TiN [Fm-3m], dissolved Sn, rich limits set by the pure elements or spontaneous vacancies, ignoring other compounds / PBEsol on r2SCAN geometries (remark: the same calculation in r2SCAN missed its lab check) / equilibrium activation energy of diffusion by N vacancies, from its most stable site (Ti-rich): 5.58 eV / equilibrium activation energy of diffusion by N vacancies, from its most stable site (N-rich): 13.19 eV